At the ωB97X-D3(BJ) level, the gas-phase ligand exchange Co(CH2CHCH2)(CO)3 + SiCl4 → CoCl(CO)3 + SiCl3CH2CHCH2 shows a Co-Cl distance (new bond in the first product) of 2.15 Å, a Co-Cl Mayer bond order (new bond in the first product) of 0.94, a Hirshfeld charge on the Co in the first product of 0.06 e, a Si-C distance (new bond in the second product) of 1.85 Å, a Si-C Mayer bond order (new bond in the second product) of 1.10 and a Hirshfeld charge on the Si in the second product of 0.36 e.

According to ωB97X-D3(BJ), the product complex of the gas-phase ligand exchange CoCl2 + Al(N(CH3)2)3 → Co(N(CH3)2)Cl + Al(N(CH3)2)2Cl (S = 3/2) has a Co-Cl distance (bond that the reaction breaks) of 4.46 Å, a Co-Cl Mayer bond order (bond that the reaction breaks) of 0.00, a Al-N distance (bond that the reaction breaks) of 1.94 Å, a Al-N Mayer bond order (bond that the reaction breaks) of 0.62, a Co-N distance (bond that the reaction forms) of 2.00 Å and a Co-N Mayer bond order (bond that the reaction forms) of 0.58.